Simulation summary

Task: estimate the r2SCAN+rVV10 result for the etch step (*Ge)(*GeH)2Ge• + HF(g) → (*Ge)(*GeH)2GeF + H(g) (the dangling bond taking F from HF) on Ge(110):H with one H per top Ge (1.36 nm² cell).
Answer: difference in zero-point vibrational energy between the separated products and the separated reactants -0.20 eV